The reaction PH3(g) → PH2* + H* (dissociative adsorption; PH2 goes to the Ga atom and H to the As atom) at two bonded surface atoms (bare Ga and bare As) on (111)A-oriented GaAs with a clean 2×2 surface (1.66 nm² surface cell) was studied in transition-state theory on rev-vdW-DF2//r2SCAN+rVV10 (remark: r2SCAN+rVV10 missed its lab check on barriers), where its base-10 logarithm of the per-site rate (s⁻¹, per free site) of barrier crossing from the gas at 1 Torr and 400 °C equals -3.5, its base-10 logarithm of the per-site rate (s⁻¹, per free site) of barrier crossing from the gas at 1 Torr and 550 °C equals -2.4, its base-10 logarithm of the per-site rate (s⁻¹, per free site) of barrier crossing from the gas at 1 Torr and 700 °C equals -1.6, its log10 k_ads→TS (k in s⁻¹) at 400 °C equals 3.7, its log10 k_ads→TS (k in s⁻¹) at 550 °C equals 5.2 and its log10 k_ads→TS (k in s⁻¹) at 700 °C equals 6.3.